DFT results

Within r2SCAN meta-GGA, interstitial carbon close to the interface of SiO2 with the (11-20) face of 4H-SiC (4.6 Å deep in a-SiO2 from interface 2, coordination 1 O + 1 Si (q = +2), 1 O + 2 Si (q = -2)) (remark: one site in one model; includes a wider rearrangement of the stack; its rebonding leaves an atom further out short of a bond; not converged with the cell's size; the same calculation in HSE06 missed its lab check) is found to have an Et − Ev (+2/0), 4H-SiC of 0.61 eV.